Computed values

[HSE06] Rb2Li2ZrS4 [C2] (remark: doubtful: it includes the strain energy of another functional's geometry): energy relative to the C222 order with 100% unlike pairs = 121.0 meV/atom
[PBEsol] monoclinic K2Au2ZrTe4 [P2], C222 ordered phase, 50% dissimilar pairs: energy relative to the C222 order with 100% unlike pairs = 94.05 meV/atom